Ca4TeSI2 (space group P2/m); optB88-vdW; ΔH_f: -1.69 eV/atom
VGe (space group P213); TM; computed energy band gap: 0.00 eV
AuCuIn2Te4 (space group I-4); GGA-PBEsol; average volume per atom: 31.0 Å^3/atom
Ta2MoLi (space group P4/mmm); r²SCAN; basal-plane ρ_e-ph at 300 K: 23.64 μΩ-cm; phonon contribution to the c-axis resistivity at 300 K: 29.33 μΩ-cm; λ: 0.741; electronic MFP λ_e (T = 300 K): 4.296 nm
hexagonal yttrium(III) oxide (space group P-3m1), at 8 GPa; GGA-PBEsol; lowest zone-center optical phonon frequency (negative if imaginary): 151.0 cm^-1; average high-frequency dielectric constant: 4.545; polarization-averaged long-wavelength refractive index: 2.132; birefringence (n_e − n_o): -0.036 [experiment: Y2O3 (Ia-3) at ambient pressure: electronic permittivity 3.64, refractive index 1.87 (at 5000 nm)]
ZnCuNiTi (space group F-43m); HSE; density of states within about 0.2 eV of the Fermi energy: 0.633 states/eV per atom; Fermi velocity averaged over the Fermi surface: 3.763 10⁵ m/s
HfBa2S2Se2 (space group I4/mmm), +2.4% (001) biaxial strain, out-of-plane dimension fixed; r²SCAN; strain energy: 14.87 meV atom⁻¹; direction-averaged in-plane stress σ_ip (positive for tension): 3.214 GPa
In2CuZr (space group P4/mmm), using the ZrAgIn2 cell parameters; TM; density of states within about 0.2 eV of the Fermi energy: 0.389 states/eV per atom; Fermi velocity averaged over the Fermi surface: 5.628 10⁵ m/s